Computed values

At the r2SCAN+U+rVV10 level, a (0001) slab of CaNi₄O₈ [R3̄m] shows a surface energy σ of 1.05 J/m2.
At the DFT (r2SCAN) level, a (331) slab of Heusler Cu₂TiIn shows a surface energy σ of 1.59 J/m2.
According to r2SCAN+rVV10, the (120) surface of Mg8MoCd7AlSn15As32 [P-4] has a surface energy σ of 0.81 J/m2.
At the DFT (r2SCAN) level, a (101) slab of IrPt₃Si₂ [P4̄m2] shows a surface energy σ of 1.85 J/m2.
According to r2SCAN+rVV10, the (001) surface of Th5Ag2Sb [I4/mcm] has a surface energy σ of 1.34 J/m2.
According to DFT (r2SCAN), a (100) slab of Ba₁₂Sr₄Ca₇Mo₈O₄₅(BO₃) [P1] has a surface energy σ of 1.02 J/m2.
According to DFT (r2SCAN), a (211) slab of NiZn₃ [Pm3̄m] (non-spin-polarized) has a surface energy σ of 1.32 J/m2.
According to DFT (r2SCAN), a (112̄3) slab of LaTa₂O₆ [R32] has a surface energy σ of 1.22 J/m2.
According to DFT (r2SCAN), the (001) surface of TiTa2Bi [P4/nmm] has a surface energy σ of 0.10 J/m2.
According to r2SCAN+rVV10, the (001) surface of Mg2PdO4 [Imma] has a surface energy σ of 1.37 J/m2.
According to DFT (r2SCAN), a (001) slab of W₃P [P4/nmm] has a surface energy σ of 0.84 J/m2.
According to DFT (r2SCAN), the (001) surface of Zn26PtO27 [I4/mmm] has a surface energy σ of 0.70 J/m2.
According to DFT (r2SCAN), a (312) slab of BeZn₂Si₃As₆ [Fdd2] has a surface energy σ of 0.87 J/m2.
At the DFT (r2SCAN) level, the (01-11) surface of Ca2Pd3Ag14 [R-3m] shows a surface energy σ of 0.98 J/m2.
At the DFT (r2SCAN) level, a (110) slab of omega-FeCu₂Al₇ (non-spin-polarized) shows a surface energy σ of 1.46 J/m2.
According to r2SCAN+rVV10, the (130) surface of LaMoB4 [Cmmm] has a surface energy σ of 2.40 J/m2.